Simulation summary

compound	symmetry	system	functional	remark	result
W(NtBu)2(NMe2)2 adsorbed on bare Ir(111)	-	associative (non-dissociative) adsorption at 0.63 nm⁻²	r2SCAN+rVV10	-	net Bader charge on the adsorbate 0.22 e; work function change on adsorption -1.68 eV
interstitial H in amorphous InGaZnO4 (cooled at 3 K/ps)	-	168-atom sample no. 8, Fermi level at the conduction band minimum, against ½H2	r2SCAN	a learned potential made the glass; not checked against measurements	formation energy at the most stable site (charge +1) -1.21 eV; formation energy at the most stable site (charge -1, counting only the hydride at -1) 0.67 eV
D024 HfPt3	P63/mmc	r²SCAN geometry	LAK	-	product ρλ of resistivity and mean free path (constant mean free path, along a) 92.3 ×10⁻¹⁶ Ω m²; product ρλ of resistivity and mean free path (constant mean free path, along c) 47.5 ×10⁻¹⁶ Ω m²; product ρλ of resistivity and mean free path (constant mean free path, from the conductivity's mean over directions) 70.2 ×10⁻¹⁶ Ω m²
amorphous TiO2 with 4.1 OH/nm²	-	Hf(NO3)4 adsorbed, 1.46 nm² periodic slab model	transition-state theory on rev-vdW-DF2//r2SCAN+rVV10	not checked against measurements; one patch of a glass that a learned potential made	Arrhenius activation energy of molecular desorption (250 °C) 1.30 eV; log10 of the rate constant of molecular desorption in s⁻¹ (150 °C) 4.5; log10 of the rate constant of molecular desorption in s⁻¹ (250 °C) 7.5; log10 of the rate constant of molecular desorption in s⁻¹ (350 °C) 9.5; log10 of the rate constant of molecular desorption in s⁻¹ (450 °C) 10.9